First-principles data

| Formula | Symmetry | Case | Functional | Remark | Result |
|---|---|---|---|---|---|
| baddeleyite-type HfO2 | - | complex of titanium incorporated on the hafnium sublattice and strontium incorporated on the hafnium sublattice (Ti_Hf–Sr_Hf), global-minimum configuration found for each charge state | HSE06 hybrid DFT | the pair may not be bound; the supercell may bias an open shell's anisotropy; not checked against measurements | change in formation energy at a hydrostatic volume change of -1.5% (charge -3, Fermi level at the valence band top) 308 meV; change in formation energy at a hydrostatic volume change of +1.5% (charge -3, Fermi level at the valence band top) -280 meV; change in formation energy at -2% biaxial strain in the (001) plane (charge -3, Fermi level at the valence band top) 663 meV; change in formation energy at +2% biaxial strain in the (001) plane (charge -3, Fermi level at the valence band top) -573 meV; change in formation energy at -1% strain under uniaxial stress along [100] (charge -3, Fermi level at the valence band top) 199 meV; change in formation energy at +1% strain under uniaxial stress along [100] (charge -3, Fermi level at the valence band top) -205 meV |
| α-cristobalite SiO2(101) surface with 4.9 single silanol groups/nm² | - | reaction O-Zr(NMe2)3* + H2 → O-ZrH(NMe2)2* + HNMe2 (co-reactant's ligand exchange; following O-H* + Zr(NMe2)4 → O-Zr(NMe2)3* + HNMe2; the grafted Zr is bonded to one O and one OH of the surface), simulation cell of area 1.63 nm² | HSE06-D3(BJ)//r²SCAN+rVV10 | not checked against measurements; the starting surface has a lower form | adsorption energy before reaction (negative if bound) -0.11 eV; reaction energy (from the separated reactants to the separated products) 1.12 eV; reaction energy (from the separated reactants to the separated products, at the best site found) 0.89 eV; reaction energy (from the separated reactants to the adsorbed products, before desorption) 0.20 eV; desorption energy of the gaseous product 0.92 eV |
| amorphous Ga-Zn oxide (Ga:Zn = 1:5) | - | O atom (bonded to 1 Ga and 3 Zn; 2.94 Å from the defect) at interstitial H (charge -1; as a hydroxyl; nearest metals Zn at 2.5 Å, Zn at 2.6 Å, Zn at 2.7 Å, Zn at 2.8 Å and Zn at 2.9 Å) | r2SCAN meta-GGA | such values missed their lab check; a learned potential made the glass; metals trap two of the electrons, and in HSE06 such forms are almost never as stable as charge +1; includes a lasting rearrangement of the glass | quadrupole coupling C_Q of ¹⁷O -3.14 MHz; field-gradient asymmetry η 0.24 |
| InAl3P4 | P-43m | hydrogen in an interstitial position (H_i), alloy with ordered site occupancies | r2SCAN meta-GGA | - | distance from the H atom to its nearest neighbour, P (charge +1) 1.41 Å; distance from the H atom to its nearest neighbour, Al (charge -1) 1.92 Å |
| MgZnSe2 | P-4m2 | nitrogen in an interstitial position (N_i), alloy with ordered site occupancies | r²SCAN+rVV10 with HSE06 band edges | a lower state may be missing; such peaks were too low in GaN | emission peak if radiative (hole capture at charge -1) 0.91 eV |
| amorphous HfO2 film on amorphous In3GaZn2O8 | - | Hf atom (bonded to 7 O at 2.05 to 2.52 Å; 4.7 Å from the defect's centre; 0.7 Å into the amorphous HfO2 from the interface) at an O vacancy with added H (charge +3; 1.1 Å into the amorphous In3GaZn2O8 from the interface) in a stack | PBEsol ΔSCF on HSE06 geometries | atoms' shifts narrowly missed their lab check; one small model of the interface; includes a wider rearrangement of the stack; atoms move off their sites; the passivant doesn't stay bonded at the defect; the frozen core made Hf's shifts 21% too large in test molecules | core-level Hf 4f binding-energy shift (relative to the mean line inside the amorphous HfO2 without the defect) 0.65 eV; initial-state part of the Hf 4f shift (relative to the mean line inside the amorphous HfO2 without the defect) 0.71 eV; final-state (screening) part of the Hf 4f shift (relative to the mean line inside the amorphous HfO2 without the defect) -0.06 eV |
| wurtzite AlN | P63mc | S on N's site next to Si on Al's site, charge +1, spin 1/2, about Cs symmetry, nucleus: S with 3 Al at 2.23 to 2.27 Å and 1 Si at 2.30 Å, part of the defect, 2.3 Å from the atom with the most spin | HSE06 hybrid DFT | the isotropic part lacks core polarization | isotropic ³³S hyperfine coupling a 2.09 MHz; axial ³³S hyperfine coupling b (A∥ = a + 2b) 0.39 MHz |
| amorphous Ga-Zn mixed oxide with a molar Ga-to-Zn ratio of 2:1 | - | O atom (of a hydroxyl; neighbours Ga at 1.87 Å (which has 5 O), Ga at 1.98 Å (5 O); H at 0.980 Å; 0.98 Å from the defect) at interstitial H (charge +1; as a hydroxyl; nearest metals Ga at 2.4 Å, Zn at 2.5 Å, Ga at 2.6 Å, Ga at 3.0 Å and Ga at 3.1 Å) | HSE06 ΔSCF on r²SCAN geometries | a learned potential made the glass; without the cell's charged background, about 0.2 eV higher per unit of positive charge | core-level O 1s binding-energy shift (relative to its element's mean in the defect-free film) 1.40 eV |
| SF6(ads) on clean Pd(111) | - | non-dissociative adsorption, θ = 0.95 nm⁻² | r²SCAN+rVV10 | - | deformation energy of the surface 0.00 eV; deformation energy of the adsorbate 0.00 eV; interaction energy of the deformed adsorbate and surface -0.33 eV; nonlocal dispersion term of the adsorption energy -0.25 eV |
| α-Al2O3 | R-3c | complex of silicon incorporated on the aluminum sublattice and nitrogen incorporated on the oxygen sublattice (Si_Al–N_O), global-minimum configuration found for each charge state | DD-r²SCAN | the supercell may bias an open shell's anisotropy; not checked against measurements | lowest principal value of the elastic dipole (positive if it expands the crystal) (charge +1, Fermi level at the valence band top) -5.3 eV; middle principal value of the elastic dipole (positive if it expands the crystal) (charge +1, Fermi level at the valence band top) -2.3 eV; highest principal value of the elastic dipole (positive if it expands the crystal) (charge +1, Fermi level at the valence band top) 5.4 eV |
| bare, unpassivated (111) Cu2O | - | C atom (in C3H9Si; bonded to 3 H and Si, and to Cu of the surface) of reacted SiMe3Cl (split into C3H9Si (on Cu and O) and Cl (on Cu)), adsorbate coverage of 0.81 per nm² | r²SCAN on r²SCAN+rVV10 geometries | another termination may be more stable; the surface is metastable, as it has a lower form; includes a rearrangement of the slab; other products may be lower | Bader charge of C (ground state) -0.75 e; Bader charge of C (with the core hole, counting its charge) -1.42 e; adsorbate's gain of Bader electrons with the core hole (which overstates the charge transfer) 0.23 |
| InGaZnO4 | P2/m | Al on Ga's site next to Li on Zn's site, with its cations ordered, net spin 1 μB at charge 0 and 0 μB at charge -1 | r2SCAN meta-GGA | the pair isn't bound at some charges; depends on the cell's size; from an extrapolated curve; such barriers missed their lab check, and real ones can be far lower | classical capture barrier from the configuration-coordinate curves (electron capture at charge 0) 1.13 eV; Marcus capture barrier (electron capture at charge 0) 1.68 eV; classical capture barrier from the configuration-coordinate curves (hole capture at charge -1) 0.03 eV; Marcus capture barrier (hole capture at charge -1) 0.04 eV |
| bare TiN film surface, (100) orientation | - | reaction SiH2I2 → SiH2I* + I* (dissociative adsorption), surface supercell of 1.16 nm² | transition-state theory on RPBE//r²SCAN+rVV10 | r2SCAN+rVV10 missed its lab check on barriers; a barrierless path may exist; its electronic state is in doubt | log10 of the rate constant of crossing the barrier in s⁻¹ (from the adsorbed state, 100 °C) 9.8; log10 of the rate constant of crossing the barrier in s⁻¹ (from the adsorbed state, 200 °C) 10.3; log10 of the rate constant of crossing the barrier in s⁻¹ (from the adsorbed state, 300 °C) 10.6; log10 of the rate constant of crossing the barrier in s⁻¹ (from the adsorbed state, 400 °C) 10.9 |
| gaseous Pt(CO)2(OH2) | - | name: aquadicarbonylplatinum | binary-encounter-Bethe (BEB) theory on G0W0 levels//ωB97X-D3(BJ) | not checked against measurements | total electron-impact ionization cross section at 70 eV 16.2 Å²; total electron-impact ionization cross section at 100 eV 16.2 Å²; total electron-impact ionization cross section at 200 eV 13.4 Å²; total electron-impact ionization cross section at 500 eV 8.19 Å²; total electron-impact ionization cross section at 1000 eV 5.05 Å² |
| β-Ga2O3 | - | complex of hydrogen in an interstitial position and nitrogen incorporated on the oxygen sublattice (H_i–N_O), O site type: 3 × Ga at mean 1.91 Å, spin polarization 1 μB at q = +3 and 0 μB at q = +2, metastable minimum used for q = +2 | HSE06 hybrid DFT | the pair isn't bound at some charges; the host also self-traps holes; such energies were too low in their lab check | vertical emission energy if radiative (hole capture at charge +2) 0.05 eV; vertical photoionization energy (hole release from charge +3) 3.39 eV |
| (Y, Nb):ZrO2, antipolar orthorhombic Pbca, Y/(all cations) = 6.25%, Nb/(all cations) = 6.25% | - | in-plane cell vectors of the polar phase's (001) plane scaled by +2% biaxial strain, own orientation of lowest energy, one special quasi-random Zr28Y2Nb2O64 cell | r²SCAN+rVV10 | - | mean Bader charge of Y 2.25 e; mean Bader charge of Zr 2.69 e; mean Bader charge of Nb 2.87 e; mean Bader charge of O -1.34 e |
| amorphous oxide with a metal composition of In:Ga:Zn = 1:3:6 | - | O atom (bonded to 2 Ga and 1 Zn at 1.85 to 2.13 Å), quenched, defect-free, sample ID 5 | r2SCAN meta-GGA | such values missed their lab check; a learned potential made the glass | quadrupole coupling C_Q of ¹⁷O 4.72 MHz; field-gradient asymmetry η 0.61 |
| hexagonal La2O3 | P-3m1 | Ge on La's site next to interstitial O, charge +2, spin 1/2, about C1 symmetry, nucleus: Ge with 4 O at 1.76 to 1.81 Å, part of the defect, 2.79 Å from the atom with the most spin | PBEsol on HSE06 geometries | the isotropic part lacks core polarization | isotropic ⁷³Ge hyperfine coupling a 1.38 MHz; axial ⁷³Ge hyperfine coupling b (A∥ = a + 2b) -0.04 MHz |
| perovskite BaZrO3 with 2 In for Zr and 1 O vacancy in 8 formula units | - | lowest arrangement found, stress-free, space group Pmm2, pseudocubic axes a ≤ b ≤ c | DFT-LDA | the same calculation in PBEsol on the r2SCAN+rVV10 structure missed its lab check | optical permittivity along a 4.87; optical permittivity along b 4.71; optical permittivity along c 4.93 |
| hexagonal GaN | - | mercury incorporated on the gallium sublattice (Hg_Ga), charge +1, spin 1, about Cs symmetry, nucleus: N with 3 Ga at 1.95 to 1.96 Å and 1 Hg at 2.29 Å, with the most spin, mean of 2 alike | DD-PBE0 on HSE06 geometries | - | isotropic ¹⁴N hyperfine coupling a 8.90 MHz; axial ¹⁴N hyperfine coupling b (A∥ = a + 2b) 12.1 MHz; quadrupole coupling eQVzz/h of ¹⁴N 3.77 MHz; net spin on the atom (in its Voronoi cell) 0.512 electrons |
| polar orthorhombic (Pca21) Hf0.5Zr0.5O2 with Ta on 12.5% of the cation sites and N on 6.25% of the anion sites | - | stress-free, one quasi-random Hf14Zr14Ta4O60N4 cell | r²SCAN+rVV10 | not checked against measurements | lattice constant a 5.238 Å; lattice constant b 5.018 Å; lattice constant c 5.055 Å |
| clean, 2×1-reconstructed (001) face of silicon | - | band of the rock of CH3 bonded to Ge (mixed with the scissor of GeH2 bonded to C and Si; the higher in wavenumber of 2 such; one mode per cell) at the reacting site after the step GeH3CH3(g) → GeH2CH3* + H* (at the two atoms of one dimer (bare Si and bare Si)), simulation cell of 2.4 nm² | DFT (PBEsol) | not checked against measurements; the product may have lower forms; rough, from few k-points | infrared intensity (per cell, summed over both in-plane directions) 43 km/mol |
| Al | Fm-3m | substitutional yttrium dopant (Y_Al) | RPBE on r²SCAN geometries | not checked against measurements | solution energy (against bulk Y) -0.31 eV |
| inward diffusion of N at the Al-terminated Al3Ta(110) surface | - | the most weakly bound atom of an adsorbed layer of 4.3 N atoms/nm² (3 per cell), with the others left on the surface, from its most stable site up to 2.15 Å deep to that 2.15 to 5 Å deep | r²SCAN+rVV10 + harmonic transition-state theory on rescaled rev-vdW-DF2 geometries and vibrations | not checked against measurements | log10 of the rate constant in s⁻¹ (200 °C) -6.3; log10 of the rate constant in s⁻¹ (300 °C) -2.9; log10 of the rate constant in s⁻¹ (400 °C) -0.5 |
| Au | Fm-3m | free-standing 1.19 nm thick (111) film, 5 atomic layers, with 6.8 F atoms/nm² adsorbed in an ordered layer on the top face, 300 K, current along [10-1], by projection on atomic spheres | r2SCAN meta-GGA | - | share of the ballistic conductance (on the adsorbed F) 3.4 %; share of the ballistic conductance (layer 1 from the top) 16.3 %; share of the ballistic conductance (layer 2 from the top) 19.3 %; share of the ballistic conductance (layer 3 from the top) 20.1 %; share of the ballistic conductance (layer 4 from the top) 20.2 %; share of the ballistic conductance (layer 5 from the top) 20.7 % |
| borophosphosilicate glass with a 3:2:14 molar ratio of boron to phosphorus to silicon (model composition Si28B6P4O75) | - | reaction B-O + CH3OH → B-OCH3 + H-O of one molecule with one B-O bond, at a single typical bond 1.36 Å long, where the attacked boron has 3 B–O bonds and the leaving oxygen has 1 O–B and 1 O–Si bonds 139° apart | transition-state theory on r²SCAN+rVV10 | not checked against measurements; the glass is a bond-switching model; other bonds change too; may be several orders of magnitude too high; includes the molecule's move from another atom, where it may react more easily; no tunnelling or back reaction | log10 of the rate constant in s⁻¹ (once the molecule is beside the bond, 25 °C) -13.9 |
| amorphous oxide with a metal composition of In:Ga:Zn = 2:3:1 | - | O atom (bonded to 2 Ga and 1 Zn; to 2 In and 1 Ga without the defect; 1.74 Å from the defect) at an O vacancy holding one H (charge +1; as H on metal; the missing O was bonded to 2 Ga and 1 Zn; nearest metals Ga at 1.7 Å, Ga at 1.7 Å, Zn at 2.6 Å, Ga at 3.5 Å and Zn at 3.5 Å) | HSE06 on r²SCAN geometries | such values missed their lab check; a learned potential made the glass; includes a lasting rearrangement of the glass | quadrupole coupling C_Q of ¹⁷O 4.94 MHz |
| amorphous Ga-Zn oxide (Ga:Zn = 1:2) | - | O atom (bonded to 1 Ga and 3 Zn; to 1 Ga and 2 Zn without the defect; 3.51 Å from the defect) at interstitial H (charge -1; as a hydroxyl; nearest metals Zn at 2.4 Å, Zn at 2.5 Å, Zn at 2.6 Å, Zn at 2.6 Å and Ga at 3.2 Å) | LAK on r²SCAN geometries | such values missed their lab check; a learned potential made the glass; metals trap two of the electrons, and in HSE06 such forms are almost never as stable as charge +1; includes a lasting rearrangement of the glass | quadrupole coupling C_Q of ¹⁷O -2.29 MHz |
| reaction Al(CH3CH(CH2)CH3)3* → Al(CH3CH(CH2)CH3)2* + CH3CH(CH2)CH3* on Al-terminated θ-CuAl2(001) precovered with 5.5 I per nm² | - | A = 1.83 nm² | rev-vdW-DF2 | this method missed its lab check on clean surfaces' barriers; the surface itself rearranges; the layer rearranges into a higher form than its reference, and a lower one may exist; the search may have missed a lower arrangement of the layer; only an estimate, as no saddle converged | energy of the transition state relative to the gas-phase reactant -0.01 eV |
| ZrSiO4 | I41/amd | F on O's site, charge 0, spin 1/2, about Cs symmetry, nucleus: Zr with 7 O at 2.12 to 2.34 Å, with the most spin | DD-PBE0 on HSE06 geometries | this charge is never the stable one | net spin on the atom (in its Voronoi cell) 0.694 electrons |
| aqueous cleavage of the Si-N bond of SiCl(OH)2-NHSiH3 (a cluster model of nitride with leftover Cl) by F⁻ | - | 3 additional explicit water molecules, 1 M etchant, associative mechanism | r²SCAN-D4/SMD//B3LYP-D4 | this method missed its lab check | Gibbs energy of the reactant complex relative to the separated reactants (25 °C) 0.8 kJ/mol; Gibbs energy of the first intermediate relative to the separated reactants (adduct, 25 °C) -16.9 kJ/mol; Gibbs energy of the second transition state relative to the separated reactants (H transfer, 25 °C) 44.6 kJ/mol; Gibbs energy of the second intermediate relative to the separated reactants (adduct, 25 °C) 39.6 kJ/mol; Gibbs energy of the third transition state relative to the separated reactants (Si-N breaks, 25 °C) 45.8 kJ/mol |
| Zn-Hf co-doped wurtzite AlN with 8.33% Zn and 8.33% Hf on the cation sites | - | Al40Zn4Hf4N48 SQS (one configuration), (0001) film strained biaxially by -3%, homogeneous +P to -P or reverse switching through the layered hexagonal structure | r²SCAN+rVV10 | this method missed its lab check; real films switch at far lower fields | intrinsic coercive field from the path's steepest slope (forward) 47.5 MV/cm; intrinsic coercive field from the path's steepest slope (backward) 46.8 MV/cm |